Computed values

We ran ωB97M-V/C-PCM//B3LYP-D4 on Si-O bond rupture in Si(OH)F2-OH by HF accompanied by H3PO4 in aqueous solution (3 additional explicit water molecules, 1 M preassociated etchant, associative pathway) (remark: this method missed its lab check; the change with temperature is unreliable) and found that its log10 of the Eyring rate per bond in s⁻¹ (80 °C, 1 mol/L of preassociated etchant) is 4.8 and its log10 of the Eyring rate per bond in s⁻¹ (160 °C, 1 mol/L of preassociated etchant) is 4.4.

When an O atom (bonded to 2 In and 1 Ga; 3.80 Å from the defect) at an O vacancy with one H 4.0 Å away (charge -1; as H on metal; the missing O was bonded to 2 In and 2 Zn; the metals nearest to the vacant site are In at 1.3 Å, In at 1.7 Å, In at 2.8 Å, Zn at 3.8 Å and Ga at 3.8 Å) in amorphous In-Ga-Zn oxide (In:Ga:Zn = 3:1:2) is calculated with HSE06 on r2SCAN geometries (remark: such values missed their lab check; a learned potential made the glass; metals trap two of the electrons, and in HSE06 such forms are almost never as stable as charge +1), the quadrupole coupling C_Q of ¹⁷O is 5.01 MHz.

We ran ωB97M-V/SMD//B3LYP-D4 on the aqueous cleavage of the Si-O bond of Si(NH2)3-OSiH3 (a cluster model of silicon oxynitride) by water (helped by NH3) (3 further explicit waters, etchant at 1 mol/L, associative path) (remark: this method missed its lab check; probably overstates the barrier, as another protonated group would leave first) and found that its gas-phase electronic part of the Gibbs energy barrier at 25 °C is 14.7 kJ/mol, its continuum solvation part of the Gibbs energy barrier at 25 °C is 55.5 kJ/mol, its zero-point part of the Gibbs energy barrier at 25 °C is -3.1 kJ/mol, its thermal enthalpy part of the Gibbs energy barrier at 25 °C is -4.2 kJ/mol and its entropic (-TΔS) part of the Gibbs energy barrier at 25 °C is 10.6 kJ/mol.

We ran DFT-r2SCAN on an O atom (bonded to 2 In, 1 Ga and 1 Zn; to 1 In, 1 Ga and 1 Zn without the defect; 3.74 Å from the defect) at an O vacancy (charge +2; the missing O was bonded to 2 In, 1 Ga and 1 Zn; nearest metals Ga at 1.6 Å, Zn at 2.1 Å, In at 2.6 Å, In at 2.8 Å and Zn at 3.4 Å) in amorphous oxide with a metal composition of In:Ga:Zn = 2:1:2 (remark: not checked against measurements; a learned potential made the glass; without the cell's charged background, about 0.2 eV higher per unit of positive charge; with the core hole its sign may differ) and found that its initial-state O 1s binding-energy shift (relative to its element's mean in the defect-free film) is -0.13 eV and its initial-state O 1s binding-energy shift (relative to the same atom without the defect) is -0.06 eV.

We ran LAK on r2SCAN geometries on an O atom (bonded to 4 Zn; 2.53 Å from the defect) at interstitial H (charge +1; as a hydroxyl; nearest metals Zn at 2.4 Å, Zn at 2.4 Å, Zn at 2.4 Å, Ga at 2.6 Å and Zn at 2.8 Å) in a-GaZnO (Ga:Zn = 1:2) (remark: such values missed their lab check; a learned potential made the glass; includes a lasting rearrangement of the glass) and found that its quadrupole coupling C_Q of ¹⁷O is -1.32 MHz.

We ran rev-vdW-DF2 on HCO* on Ir(111) at an acac precoverage of 3.1 nm⁻² (1.61 nm² cell, acac: acetylacetonate) (remark: the layer rearranges into a lower form than its reference; the layer has a lower arrangement that the search missed; the search may have missed a lower arrangement of the layer) and found that its shortest bond from adsorbate C to surface Ir is 1.94 Å, its shortest bond from adsorbate O to surface Ir is 2.16 Å, its C-H bond length within the adsorbate is 1.11 Å and its C-O bond length within the adsorbate is 1.27 Å.

We ran LAK ΔSCF on r2SCAN geometries on an O atom (neighbours Ga at 1.86 Å (which has 3 O), In at 2.06 Å (5 O), In at 2.21 Å (5 O); 2.45 Å from the defect) at an O vacancy holding one H (charge -1; as H on metal; the missing O was bonded to 2 In and 2 Ga; nearest metals Ga at 1.8 Å, In at 2.3 Å, In at 2.6 Å, Ga at 3.4 Å and Ga at 3.5 Å) in a-InGaO (In:Ga = 3:1) (remark: not checked against measurements; a learned potential made the glass; the structure isn't a minimum in HSE06; it may ionize in a larger cell; metals trap two of the electrons, and in HSE06 such forms are almost never as stable as charge +1; includes a lasting rearrangement of the glass; without the cell's charged background, about 0.2 eV higher per unit of positive charge) and found that its core-level O 1s binding-energy shift (relative to its element's mean in the defect-free film) is -0.23 eV.

We ran r2SCAN on r2SCAN+rVV10 geometries on a C atom (in C12H31MoN4; bonded to 3 H and C; one of 6 alike) of reacted Mo(NtBu)2(NMe2)2 (turned into C12H31MoN4 (with H from the slab, on O)) on Si(100)-(2×1) slab with one OH at the same end of every dimer in a row and one H at the opposite end (surface concentration Γ = 0.42 nm⁻²) (remark: the surface is metastable, as it has a lower form; other products may be lower) and found that its Bader charge of C (ground state) is 0.01 e, its Bader charge of C (with the core hole, counting its charge) is -1.08 e, its adsorbate's gain of Bader electrons with the core hole (which overstates the charge transfer) is 0.13 and its range of the initial-state C 1s shifts over the like atoms (highest less lowest) is 0.27 eV.

We ran r2SCAN on r2SCAN+rVV10 geometries on a surface O atom (bonded to H and Hf, and to Ta of the adsorbate; donating an H bond to O; 0.6 Å above the adsorbate-free surface's top heavy atom) beside reacted Ta(NtBu)(NEt2)3 (turned into C16H40N4Ta (with H from the slab, on O)) on hydroxylated monoclinic HfO2 (-111) facet with 2.3 terminal OH and 2.3 μ-OH groups per nm² (surface concentration Γ = 0.57 nm⁻²) (remark: other products may be lower) and found that its Bader charge of O (ground state) is -1.35 e and its Bader charge of O (with the core hole, counting its charge) is -0.86 e.

We ran RPBE on r2SCAN geometries on magnesium diffusion by exchange with a vacancy in hexagonal NbB2 in No. 191 (substitutional on the Nb site, paired with V_Nb) (remark: the same calculation in r2SCAN missed its lab check) and found that its activation energy of diffusion at a fixed vacancy concentration is 6.05 eV.

When a surface O atom (bonded to H and Si, and to Y of the adsorbate; donating an H bond to O; level with the adsorbate-free surface's top heavy atom) beside the adsorbed product of the step O-Y(MeCp)2* + O3 → O-Y(MeCp)(MeCpO3)* (earlier: Y(MeCp)3 binds at O-H and loses MeCp as MeCpH) on α-cristobalite SiO2(101) with 4.9 single silanols per nm² (coverage 0.61 per nm²) is calculated with r2SCAN+rVV10 (remark: the product may have lower forms), the bond length O-H is 0.97 Å, the bond length O-Si is 1.67 Å, the bond length O-Y (to the adsorbate) is 2.48 Å and the hydrogen-bond length from H to its acceptor (donated to O) is 2.17 Å.

We ran DFT-HSE06 on Al on Si's site next to Al on Si's site in 4H-SiC in P63mc (4H polytype, charge -1, spin 1/2, on the hexagonal site of Si and the hexagonal site of Si, about Cs symmetry, nucleus: C with 2 Si at 1.83 to 1.84 Å and 2 Al at 2.00 Å, with the most spin) and found that its principal ¹³C hyperfine value (smallest in size) is -9.12 MHz, its principal ¹³C hyperfine value (middle in size) is -9.62 MHz, its principal ¹³C hyperfine value (largest in size) is 95.2 MHz and its core-polarization part of the isotropic ¹³C hyperfine coupling is -40.3 MHz.

When rock salt GaN with P on 2.08% of the anion sites (supercell of Ga48PN47, σij = 0 for all components) is calculated with DFT-PBEsol (remark: the same calculation in HSE06 missed its lab check), the computed band gap (counting any defect levels) is 0.12 eV.

We ran DFT (LDA) on perovskite SrZrO3 with 1 La for Sr and 1 Li for Sr in 8 formula units (lowest arrangement found, stress-free, space group Pm, pseudocubic axes a ≤ b ≤ c) (remark: the same calculation in PBEsol on the r2SCAN+rVV10 structure missed its lab check) and found that its optical permittivity along a is 4.70, its optical permittivity along b is 4.66 and its optical permittivity along c is 4.67.

When the vapor-phase protolysis VOCl3 + (CH3)3CNH2 -> VO((CH3)3CNH)Cl2 + HCl is calculated with ωB97X-D3(BJ), the V-Cl distance (reacting bond in the first reactant) is 2.12 Å, the V-Cl Mayer bond order (reacting bond in the first reactant) is 1.12, the Hirshfeld charge on the V in the first reactant is 0.45 e, the H-N distance (reacting bond in the second reactant) is 1.02 Å and the H-N Mayer bond order (reacting bond in the second reactant) is 0.99.

We ran LAK on r2SCAN geometries on an In atom (bonded to 5 O; to 4 O without the defect; 3.82 Å from the defect) at interstitial H (charge -1; as H on metal; nearest metals Ga at 1.7 Å, Ga at 1.9 Å, Ga at 2.8 Å, Ga at 2.9 Å and In at 3.3 Å) in amorphous oxide with a metal composition of In:Ga:Zn = 3:2:1 (remark: such values missed their lab check, which had only other elements; a learned potential made the glass; usually not the lowest form at this charge) and found that its quadrupole coupling C_Q of ¹¹⁵In is -263 MHz.

When the intermediate in the aqueous cleavage of the Si-O bond of Si(GeH3)3-OH (a cluster model of SiGe) by OH⁻ (3 further explicit waters, etchant at 1 mol/L, associative path; at this point: adduct) is calculated with ωB97M-V/SMD//B3LYP-D4, the Si-O Wiberg bond order (bond to the leaving group) is 0.65, the intrinsic atomic orbital charge on the central Si is 0.91 e and the intrinsic atomic orbital charge on the leaving O is -0.87 e.

We ran DFT-r2SCAN on a Zn atom (bonded to 5 O; 2.67 Å from the defect) at an O vacancy holding one H (charge -1; as H on metal; the missing O was bonded to 2 In and 1 Ga; nearest metals In at 2.0 Å, In at 2.1 Å, Ga at 2.1 Å, Zn at 2.7 Å and Zn at 3.2 Å) in amorphous In-Ga-Zn oxide (In:Ga:Zn = 2:1:1) (remark: not checked against measurements; a learned potential made the glass; it may ionize in a larger cell; metals trap two of the electrons, and in HSE06 such forms are almost never as stable as charge +1; without the cell's charged background, about 0.2 eV higher per unit of positive charge; with the core hole its sign may differ) and found that its initial-state Zn 1s binding-energy shift (relative to its element's mean in the defect-free film) is 0.16 eV and its initial-state Zn 1s binding-energy shift (relative to the same atom without the defect) is -0.01 eV.

We ran PBEsol ΔSCF on r2SCAN+rVV10 geometries on an F atom (bonded to C; one of 6 alike) of intact adsorbed hexafluoroacetylacetone (enol) on amorphous Al2O3 with 7.2 OH per nm² (coverage 0.90 per nm²) (remark: not checked against measurements; one small patch, and a learned potential made the glass; the surface is metastable, as it has a lower form) and found that its core-level F 1s binding-energy shift (relative to F bonded to C in gaseous Hhfac, a mean over 6 such atoms) is -0.88 eV.

When the recoil ejection of MgF from the surface of MgO(100) after 8.5 per nm² O-to-2 F replacements on the bare surface (kick along the outward normal to the group MgF as a whole with ligands that it shared with its neighbours, which has 3 Mg-F, 1 Mg-O and 1 F-Mg bonds to the surface and whose Mg is outermost, 1.41 nm² cell at 0 K, one trajectory after a recoil of 9.7 eV, the departing fragment being the kicked atoms with any ligands that hung on them, less any that have broken away) is calculated with r2SCAN molecular dynamics, the kinetic energy of the departing fragment along the normal (at 8.3 fs) is 8.48 eV, the kinetic energy of the departing fragment along the normal (at 17.18 fs) is 6.66 eV, the kinetic energy of the departing fragment along the normal (at 26.19 fs) is 5.03 eV, the kinetic energy of the departing fragment along the normal (at 37.92 fs) is 3.39 eV, the kinetic energy of the departing fragment along the normal (at 53.57 fs) is 1.79 eV and the kinetic energy of the departing fragment along the normal (at 74.62 fs) is 1.12 eV.

When an S atom (bonded to 3 Ta of the surface) of reacted EtSH (split into C2H5 (on Ta), S (on Ta) and H (on Ta)) on bare θ-TaN(0001), ending in Ta (surface concentration Γ = 1.12 nm⁻²) is calculated with r2SCAN ΔSCF on r2SCAN+rVV10 geometries (remark: not checked against measurements; the surface is metastable, as it has a lower form; other products may be lower), the core-level S 2p3/2 binding-energy shift (relative to S bonded to H and C in gaseous EtSH, after adding the adsorbate-free surface's work function) is -2.58 eV, the initial-state part of the S 2p3/2 shift (relative to S bonded to H and C in gaseous EtSH, after adding the adsorbate-free surface's work function) is 1.10 eV and the final-state (screening) part of the S 2p3/2 shift (relative to S bonded to H and C in gaseous EtSH, after adding the adsorbate-free surface's work function) is -3.68 eV.

When interstitial O in amorphous In-Ga-Zn oxide (In:Ga:Zn = 2:3:1) (at a site where it rests at charge 0 as a peroxide ion, with O bonded to In at 2.11 Å, In at 2.17 Å, and O bonded to In at 2.12 Å, In at 2.12 Å) is calculated with HISS (remark: a learned potential made the glass; not checked against measurements, and a related check on crystals missed; a single hole may be bound too weakly; one site in one model; includes a lasting rearrangement of the glass; a lower form of another sort isn't counted), the effective correlation energy U is -0.59 eV.

We ran HSE06 on r2SCAN geometries on an O atom (bonded to 4 Zn; 3.15 Å from the defect) at an O vacancy (charge +2; the missing O was bonded to 5 Zn; nearest metals Zn at 2.0 Å, Zn at 2.1 Å, Zn at 2.1 Å, Zn at 2.5 Å and Zn at 2.5 Å) in a-InZnO (In:Zn = 1:2) (remark: such values missed their lab check; a learned potential made the glass; includes a lasting rearrangement of the glass) and found that its quadrupole coupling C_Q of ¹⁷O is 2.72 MHz.

We ran DFT-PBEsol on Ga2SSe2 monolayer, α-In2Se3 structure, selenium-gallium-sulfur-gallium-selenium from the bottom (geometry optimized from a polar guess, CN 4 metal at the bottom and CN 6 metal at the top) (remark: not checked against measurements) and found that its lattice constant is 3.726 Å, its thickness between its outer atomic planes is 6.10 Å, its height of the middle anion above the metals' mean is 0.357 Å, its out-of-plane 2D polarization (positive upward) is -11.48 pC/m and its electrostatic potential step (vacuum above minus below) is -1.296 V.

We ran PBEsol ΔSCF on HSE06 geometries on an O atom (bonded to 2 Ge at 1.72 to 1.79 Å with an angle of 136°; 4.2 Å from the defect's centre; 1.5 Å into the amorphous GeO2 from the interface) at interstitial H (charge -1; 3.9 Å into the amorphous GeO2 from the interface) in a stack of GeO2-covered Ge(001) (remark: atoms' shifts narrowly missed their lab check; one small model of the interface; a bond of the stack has broken) and found that its core-level O 1s binding-energy shift (relative to the same atom without the defect) is -0.29 eV, its initial-state part of the O 1s shift (relative to the same atom without the defect) is -0.26 eV and its final-state (screening) part of the O 1s shift (relative to the same atom without the defect) is -0.03 eV.

When the dissociation of adsorbed CH3NH2 into adsorbed CH2NH2 and H on the Si/Ti-terminated Ti5Si3(0001) surface is calculated with rev-vdW-DF2 (remark: not checked against measurements; the program warned about an electronic state), the reaction energy (each species adsorbed separately) is -1.79 eV.

We ran DFT-r2SCAN on Ti on In's site in wurtzite InN in P63mc (charge +1) and found that its on-site force constant of Ti (softest direction) is 22.2 eV/Å², its on-site force constant of Ti (intermediate direction) is 23.0 eV/Å² and its on-site force constant of Ti (stiffest direction) is 23.0 eV/Å².

We ran PBE0-D3(BJ)//ωB97X-D3(BJ) on gaseous MoO3 (name: molybdenum trioxide) and found that its adiabatic electron affinity is 3.14 eV.

We ran r2SCAN + transition-state theory with r2SCAN vibrations on a rhenium interstitial in orthorhombic ReAl6 in No. 63 (remark: this method missed its lab check on diffusion in compounds; a lower path may exist) and found that its log10 of the defect's own diffusion coefficient in cm²/s at 300 °C (along a) is -13.9.

We ran DFT-r2SCAN on dissolved Na in orthorhombic Ni2Si in No. 62 (Δμi ≤ 0 and vacancy E_f ≥ 0 as the only bounds on the rich limits, no limits from other compounds) (remark: not checked against measurements; the whole cell distorts, so it may depend on the cell's size; this route is in doubt) and found that its equilibrium activation energy of diffusion as an interstitial, from its most stable site (Ni-rich) is 5.24 eV and its equilibrium activation energy of diffusion as an interstitial, from its most stable site (Si-rich) is 4.86 eV.

We ran RPBE ΔSCF on r2SCAN+rVV10 geometries on a C atom (bonded to 3 H and Ga) of intact adsorbed GaMe3 on bare W(110) (coverage 0.88 per nm²) (remark: not checked against measurements; at best metastable, as a reacted form is lower) and found that its core-level C 1s binding-energy shift (relative to C bonded to 3 H and Ga in gaseous GaMe3, after adding the adsorbate-free surface's work function) is -1.46 eV.

When an ordered monolayer of the phosphonic acid C10H6F17O3P (R-PO(OH)2 → RPO3H* + ½ H2, R = 1H,1H,2H,2H-perfluorodecyl) on clean RuAl(110) (coverage 2.28 molecules nm⁻², 2 per surface cell) is calculated with optB88-vdW on rev-vdW-DF2 geometries (remark: this kind of calculation missed its lab check; r2SCAN+rVV10's magnetism here may be an artefact; such changes were mostly too negative; noisy by about 0.05 eV), the change in work function on coating is -1.35 eV.